cubic SnO2 [Pa-3, cubic]
functional: revTPSS
hole conductivity effective mass (directional harmonic mean): 2.125 m0

CuIn2BiSe2 [I-4m2, tetragonal]
functional: DFT (PBEsol)
volume: 28.3 A^3/atom

ZnNi5 [P6/mmm, hexagonal]
functional: DFT-LDA
total magnetic moment per atom: 0.02 μB per atom

Ni9SbSn2 [P4/mmm]
functional: MACE-MPA-0 (machine-learned potential)
volume: 12.9 A^3/atom

Rh5Cu [P-3m1, trigonal]
functional: hybrid DFT (HSE06)
E_form: 0.03 eV/atom

IrNi5 [C2/m, monoclinic]
functional: DFT (PBEsol)
distance from iridium to the closest atom in its first coordination shell: 2.500 Å
d_max from Ir to its first coordination shell: 2.513 Å

SrZrSbPO8 [Cm, monoclinic], on the lattice of SrZrSbAsO8
functional: DD-RSH-CAM
theoretical lowest direct bandgap: 7.027 eV

Cu2SnGeS6 [R3, rhombohedral]
functional: r2SCAN+D3(BJ)
near-Fermi-level density of states (DOS, window half-width ≈ 0.2 eV): 0.605 states/eV per atom

Cd6S2SeTe3 [Cm, monoclinic], -1% biaxial strain in the (001) plane
functional: DFT (PBEsol)
remark: doubtful: the gap is so narrow that the bands may be inverted
effective mass of electrons: 0.05 m0

Eu2H3I [P-3m1]
functional: DFT (PBEsol)
lowest zone-center optical phonon frequency (negative if imaginary): 76.45 1/cm

Nb2C [P-3m1], -1% biaxial strain in the (11-20) plane
functional: HSEsol
theoretical band gap: 0.00 eV
observed: unstrained NbC0.5 (alloy, orthorhombic): band gap = 0 eV (a metal, no gap)

BaGe2 [P6/mmm, hexagonal], on the lattice of BaSi2
functional: DFT (r2SCAN)
near-Fermi-level density of states (DOS, window half-width ≈ 0.2 eV): 0.577 states/eV per atom
mean Fermi speed: 6.073 10⁵ m/s

Hf6Co4Cu5Au [Amm2], -0.8% uniaxial strain along [001]
functional: DFT (r2SCAN)
volume: 15.4 A^3/atom

Ni3AlZn2Ga [C2/m, monoclinic], -2.4% biaxial strain in the (010) plane
functional: PET-OMAD-S (machine-learned potential)
energy relative to the unstrained structure: 13.68 meV/atom
mean in-plane stress (negative in compression): -7.478 GPa

CoCu3 [Cmmm, orthorhombic]
functional: optPBE-vdW
remark: doubtful
magneto-crystalline anisotropy energy per atom (positive values indicate an easy axis): 0.060 meV/atom
K_MCA (> 0 for an easy axis): 0.870 MJ/m³

K2MgI4 [Cmmm, orthorhombic]
functional: hybrid DFT (HSE06)
theoretical band gap: 4.19 eV

A15 Nb3Sn, +3% biaxial strain in the (001) plane
functional: WC
near-Fermi-level density of states (DOS, window half-width ≈ 0.2 eV): 1.223 states/eV per atom

Y4Sb3S [Pmm2], +1.5% biaxial strain in the (100) plane
functional: HSE12s
theoretical band gap: 0.00 eV

Ti3Au2In [P4/mmm, tetragonal]
functional: DFT (r2SCAN)
remark: doubtful: it includes the strain energy of another functional's geometry
E_form: -0.38 eV/atom

Sc4Ni6SnGe3 [Pm, monoclinic]
functional: DFT (r2SCAN)
unit-cell parameter a: 7.303 Å
lattice parameter b: 4.186 Å
c: 7.412 Å
ρ: 6.745 g/cm³
mean nearest-neighbour (NN) spacing: 2.534 Å
β (conventional cell): 109.3 °

MoPt2 [Immm, orthorhombic], +1% biaxial strain in the (010) plane
functional: DFT (r2SCAN)
near-Fermi-level density of states (DOS, window half-width ≈ 0.2 eV): 0.594 states/eV per atom
mean Fermi speed: 5.430 10⁵ m/s
energy relative to the unstrained structure: 3.708 meV/atom
mean in-plane stress (negative in compression): 3.905 GPa

MoCoSi [Pnma, orthorhombic]
functional: DFT (PBEsol)
volume: 12.3 A^3/atom

PtNi2Te3Se3 [R3, rhombohedral]
functional: r2SCAN+rVV10
E_form: -0.33 eV/atom

TaCdCu [P4/nmm, tetragonal]
functional: TM
near-Fermi-level density of states (DOS, window half-width ≈ 0.2 eV): 0.577 states/eV per atom